OH-terminated Si(111) (one OH per top-layer Si), etch step (*Si)3Si(OH) + H2O(g) + H2O(g) → (*Si)2Si(OH)2 + *SiH + H2O(g) (H2O breaking the Si-Si back bond, with a second H2O as the proton's relay), 1.15 nm² cell by r²SCAN+rVV10 (remark: the saddle covers only a later part of the step) -> Si-O distance at the transition state (a bond that the reaction forms) 1.73 Å, O-H distance at the transition state (a bond that the reaction forms) 1.00 Å, Si-H distance at the transition state (a bond that the reaction forms) 1.88 Å, transition-state O-H bond length, shorter of the two bonds broken 1.35 Å, transition-state O-H bond length, longer of the two bonds broken 3.62 Å, TS bond distance of the Si–Si bond cleaved in the reaction 2.79 Å